DFT results

the study of adsorption in BEEF-vdW (on RPBE's structures) gives the Pt2GaGe (110) surface (Pmc2_1) (slab: large) a standard deviation of the oxygen adsorption energy over the BEEF-vdW ensemble of 0.54 eV, a Bayesian error estimate for the CO adsorption energy (BEEF-vdW) of 0.13 eV and a BEEF-vdW ensemble spread of the difference between the O* and CO* binding energies of 0.61 eV.

the study of adsorption in BEEF-vdW (on RPBE's structures) predicts that the YB6 (111) surface (Pm-3m) has a standard deviation of the oxygen adsorption energy over the BEEF-vdW ensemble of 0.22 eV.

the study of adsorption in BEEF-vdW (on RPBE's structures) gives the IrCu2Zn (111) surface (P4/mmm) a standard deviation of the oxygen adsorption energy over the BEEF-vdW ensemble of 0.19 eV, a Bayesian error estimate for the CO adsorption energy (BEEF-vdW) of 0.19 eV and a BEEF-vdW ensemble spread of the difference between the O* and CO* binding energies of 0.30 eV.

the study of adsorption in BEEF-vdW (on RPBE's structures) predicts that the PdRhSe2S2 (010) surface (Pca2_1) (slab: large) has a standard deviation of the oxygen adsorption energy over the BEEF-vdW ensemble of 0.13 eV, a Bayesian error estimate for the OOH adsorption energy (BEEF-vdW) of 0.30 eV and a BEEF-vdW ensemble spread of the difference between the O* and OOH* binding energies of 0.18 eV.

the study of adsorption in BEEF-vdW (on RPBE's structures) gives the (10-11) surface of Pd3S8 (R-3) a standard deviation of the oxygen adsorption energy over the BEEF-vdW ensemble of 0.05 eV, a Bayesian error estimate for the OOH adsorption energy (BEEF-vdW) of 0.24 eV and a BEEF-vdW ensemble spread of the difference between the O* and OOH* binding energies of 0.25 eV.

the study of adsorption in BEEF-vdW (on RPBE's structures) predicts that the ordered ScAs0.5P0.5 (100) surface (I4_1/amd) (slab: large) has a standard deviation of the oxygen adsorption energy over the BEEF-vdW ensemble of 0.25 eV.

the study of adsorption in BEEF-vdW (on RPBE's structures) gives the NbIr3 (0001) surface (P6_3/mmc) (slab: large) a standard deviation of the oxygen adsorption energy over the BEEF-vdW ensemble of 0.17 eV, a Bayesian error estimate for the CO adsorption energy (BEEF-vdW) of 0.17 eV and a BEEF-vdW ensemble spread of the difference between the O* and CO* binding energies of 0.28 eV.

the study of adsorption in BEEF-vdW (on RPBE's structures) predicts that the CoNi2 (0001) surface (R-3m) (slab: large) has a standard deviation of the oxygen adsorption energy over the BEEF-vdW ensemble of 0.19 eV.

the study of adsorption in BEEF-vdW (on RPBE's structures) gives the Ge2Ir3O10 (100) surface (Cmmm) (slab: large) a standard deviation of the oxygen adsorption energy over the BEEF-vdW ensemble of 0.27 eV, a Bayesian error estimate for the OOH adsorption energy (BEEF-vdW) of 0.31 eV and a BEEF-vdW ensemble spread of the difference between the O* and OOH* binding energies of 0.19 eV.

the study of adsorption in BEEF-vdW (on RPBE's structures) predicts that the CaYPd6B (111) surface (F-43m) (slab: large) has a standard deviation of the oxygen adsorption energy over the BEEF-vdW ensemble of 0.21 eV.

the study of adsorption in BEEF-vdW (on RPBE's structures) predicts that the Pd4Ag3Hg (0001) surface (R-3m) has a standard deviation of the oxygen adsorption energy over the BEEF-vdW ensemble of 0.26 eV, a Bayesian error estimate for the OH adsorption energy (BEEF-vdW) of 0.19 eV and a BEEF-vdW ensemble spread of the difference between the O* and OH* binding energies of 0.21 eV.

the study of adsorption in BEEF-vdW (on RPBE's structures) predicts that the CrTi2O6 (100) surface (Cmmm) has a standard deviation of the oxygen adsorption energy over the BEEF-vdW ensemble of 0.37 eV.

the study of adsorption in BEEF-vdW (on RPBE's structures) predicts that the (111) surface of CoNi7 (Fm-3m) has a standard deviation of the oxygen adsorption energy over the BEEF-vdW ensemble of 0.21 eV.

the study of adsorption in BEEF-vdW (on RPBE's structures) predicts that the Pt8Ag14F (001) surface (P2/m) has a standard deviation of the oxygen adsorption energy over the BEEF-vdW ensemble of 0.41 eV, a Bayesian error estimate for the OOH adsorption energy (BEEF-vdW) of 0.35 eV and a BEEF-vdW ensemble spread of the difference between the O* and OOH* binding energies of 0.29 eV.

the study of adsorption in BEEF-vdW (on RPBE's structures) gives the MnAs (100) surface (Fm-3m) (slab: large) a standard deviation of the oxygen adsorption energy over the BEEF-vdW ensemble of 0.20 eV.

the study of adsorption in BEEF-vdW (on RPBE's structures) gives the (001) surface of La2SnSb2Te3 (P4/nmm) (slab: large) a standard deviation of the oxygen adsorption energy over the BEEF-vdW ensemble of 0.45 eV.